When trigonal ordered ZnSe0.5Te0.5 in #156 (+3% biaxial strain in (0001), no Poisson relaxation) is calculated with Stillinger-Weber (force field), the lowest zone-center optical phonon frequency (negative if imaginary) is 75.25 cm-1. When orthorhombic ordered GeS0.5Se0.5 in #31 is calculated with optB88-vdW, the directionally averaged hole effective mass (harmonic mean) is 0.406 m_e. When L11 NiCu is calculated with WC (remark: doubtful), the D(E) averaged from about 0.2 eV below to about 0.2 eV above E_F is 0.847 states/eV per atom. We ran DFT (PBEsol) on orthorhombic Cd2Ge2SSeTe2 in #25 and found that its D(E) averaged from about 0.2 eV below to about 0.2 eV above E_F is 0.036 states/eV per atom. We ran DFT (PBE) on orthorhombic Tb3Mn3Sn8 in #71 and found that its a is 4.443 Å, its b-axis lattice constant is 11.49 Å and its c-axis length is 13.17 Å. When InGaAl2Se6 in R3 is calculated with SevenNet-l3i5 (machine-learned potential), the V/N is 22.9 A^3/atom. When PbCdSTe in P4/mmm (at 1 GPa) is calculated with DFT (PBE), the dilatation ΔV/V is -2.097 %. When tetragonal GeSc2Se2Te2 in #119 is calculated with PET-MAD-S 1.6 (machine-learned potential) (remark: without LO-TO splitting), the top zone-centre optical mode is 212 cm-1. When orthorhombic dicobalt germanide in #62 (biaxially strained by -1% in the (010) plane) is calculated with PET-OMat-S (machine-learned potential), the E(ε) − E(0) is 2.049 meV/atom and the mean in-plane stress (negative in compression) is -2.901 GPa. We ran DFT (PBE) on hexagonal GeSi2C3 in #186 (-2.4% biaxial strain in (11-20), no Poisson relaxation) and found that its computed direct band gap is 3.213 eV. When orthorhombic VTa3Si4 in #25 (cell parameters taken from HfTa3Si4) is calculated with DFT (LDA), the D(E) averaged from about 0.2 eV below to about 0.2 eV above E_F is 0.467 states/eV per atom. When trigonal Tl8TeS3Se4 in #156 (cell parameters taken from In8TeS3Se4) is calculated with PBE+D3(BJ), the D(E) averaged from about 0.4 eV below to about 0.4 eV above E_F is 0.116 states/eV per atom. We ran PBE+U on hexagonal EuZnGe in #194 and found that its formation energy from the elements is -0.53 eV atom⁻¹. When tetragonal PrBi2O4Cl in #123 is calculated with hybrid DFT (HSE06), the net magnetization is 0.24 Bohr magnetons per atom. When monoclinic Co3Ni3GeSi2 in #6 is calculated with DFT (PBEsol), the net magnetization is 0.18 Bohr magnetons per atom. We ran PBE+U on rhombohedral Cu5NiF8 in #166 and found that its largest local spin magnetic moment μ_spin is 1.830 Bohr magnetons. When rhombohedral PbSnBr2I2 in #160 is calculated with rev-vdW-DF2, the a is 4.451 Å, the c-axis length is 39.94 Å, the density ρ is 5.377 g/cm3 and the average nearest-neighbor distance is 3.103 Å. We ran DFT (LDA) on hexagonal SrAu5 in #191 and found that its D(E) averaged from about 0.2 eV below to about 0.2 eV above E_F is 0.312 states/eV per atom. We ran DFT (r2SCAN) on tetragonal LiSrMn2F11 in #140 and found that its largest local spin magnetic moment μ_spin is 2.790 Bohr magnetons. We ran DFT (PBEsol) on CaZnO2 in R-3m and found that its electron effective mass is 0.33 m_e. When SmFe6Ge6 in Cmcm is calculated with DFT (PBE), the a is 8.206 Å, the b-axis lattice constant is 17.78 Å and the c-axis length is 5.134 Å. When orthorhombic ordered TiSi0.5Ge0.5 in #71 is calculated with DFT (r2SCAN), the a is 3.650 Å, the b-axis lattice constant is 4.424 Å, the c-axis length is 7.551 Å, the density ρ is 5.349 g/cm3 and the average nearest-neighbor distance is 2.615 Å. When tetragonal Fe4Ti4Si7 in #139 is calculated with DFT (PBE), the V/N is 13.0 A^3/atom. We ran DFT (PBEsol) on orthorhombic ordered Sn0.5Ge0.25Si0.25 in #25 (biaxially strained by -1.5% in the (001) plane) and found that its V/N is 27.1 A^3/atom. We ran MACE-MPA-0 (machine-learned potential) on orthorhombic NbMo2Al6 in #21 and found that its formation energy from the elements is -0.23 eV atom⁻¹. When hexagonal MoSeTe in #186 is calculated with DFT (LDA) (remark: doubtful: it includes the strain energy of another functional's geometry), the formation energy from the elements is -0.46 eV atom⁻¹. We ran WC on orthorhombic K4ZnBi2 in #20 and found that its formation energy from the elements is -0.37 eV atom⁻¹. We ran DFT (PBE) on monoclinic OsRu3As8 in #12 (cell parameters taken from OsRu3P8) and found that its computed band-gap energy is 0.39 eV. We ran DFT (r2SCAN) on rhombohedral ordered Ga0.4Al0.6Sb in #160 and found that its electron effective mass is 0.08 m_e. We ran DFT (PBEsol) on orthorhombic Ti2NbN3 in #65 and found that its V/N is 9.7 A^3/atom. We ran SevenNet-l3i5 (machine-learned potential) on FeIrCdPb in P4mm and found that its lowest zone-center optical phonon frequency (negative if imaginary) is 74.55 cm-1. We ran DFT (PBEsol) on hexagonal close-packed lutetium and found that its a is 3.449 Å, its c-axis length is 5.358 Å, its density ρ is 10.53 g/cm3, its average nearest-neighbor distance is 3.338 Å, its min. Lu–1NN distance is 3.338 Å and its longest Lu bond length in the first coordination shell is 3.449 Å. As measured, it has a = 3.505, c = 5.553 Å (hexagonal) and a density of 9.85 g/cm³ (hcp, 293 K).